Computed values

* copper (#225), Mn_Cu–Cl_Cu defect pair, separated by 2.45 Å, their lattice sites by 2.53 Å, 4 host atoms adjacent to both, 108-site supercell: r²SCAN shortest chlorine-copper distance 2.61 Å, Cl off-site displacement 0.10 Å